Crystal; Symmetry; Case; Method; Result
TiFe₂Rh; -; thin (110)-oriented layer, about 8 Å thick, with Os for the outermost Fe; DFT (PBEsol); "mean nearest-neighbor separation 2.487 angstrom; out-of-plane distance between the outermost atoms 6.978 angstrom; dNN between a substituted site and the rest of the film 2.455 angstrom"
PdAu2Sn4; C2/m; (110) surface, 3.9 Å film; DFT (r2SCAN); "mean nearest-neighbor separation 2.660 angstrom; film thickness (nucleus to nucleus) 2.845 angstrom; minimum nearest-neighbour distance 2.634 angstrom"
TiRu₅Si₄(1 1 0) slab; P4/mmm, No. 123; 4.2 Å film; DFT (r2SCAN); "mean nearest-neighbor separation 2.459 angstrom; film thickness (nucleus to nucleus) 2.238 angstrom; minimum nearest-neighbour distance 2.442 angstrom"
Mg₄Pt₂Ga₃; -; thin (100)-oriented layer, about 14 Å thick (on the ordered crystal's own axes), with Li for the outermost Mg; DFT (PBEsol); "mean nearest-neighbor separation 2.611 angstrom; out-of-plane distance between the outermost atoms 12.29 angstrom; dNN between a substituted site and the rest of the film 2.683 angstrom"
TaMo₂S₃Se₃; Cm, No. 8; isolated sheet, 1 layer; r2SCAN+D3(BJ); "mean nearest-neighbor separation 2.461 angstrom; out-of-plane distance between the outermost atoms 3.381 angstrom; cell parameter a 3.307 angstrom; b-axis length 17.13 angstrom"
W2S3Te; C2/m; sheet, 2 layers; r2SCAN+D3(BJ); "mean nearest-neighbor separation 2.453 angstrom; out-of-plane distance between the outermost atoms 10.00 angstrom; mean spacing of neighbouring layers 6.267 angstrom"
Ca₄Ir(0 0 1) slab; I4₁/amd, No. 141; 8.1 Å film; DFT (r2SCAN); "mean nearest-neighbor separation 2.753 angstrom; film thickness (nucleus to nucleus) 6.970 angstrom; minimum nearest-neighbour distance 2.636 angstrom"
Co₄Ni(0 0 1) slab; Immm, No. 71; 12.2 Å film; DFT (PBEsol); "mean nearest-neighbor separation 2.387 angstrom; film thickness (nucleus to nucleus) 10.79 angstrom; minimum nearest-neighbour distance 2.349 angstrom"